HSE gives the N(i)–Al(Ga) center in hexagonal gallium nitride (charge +1, spin 1, about Cs symmetry, nucleus: Ga with 4 N at 1.90 to 1.98 Å, 2.68 Å from the atom with the most spin) (remark: the isotropic part lacks core polarization) a ⁶⁹Ga isotropic hyperfine coupling of 44.1 MHz and a dipolar hyperfine coupling T(⁶⁹Ga) (A∥ = A_iso + 2T) of 11.0 MHz.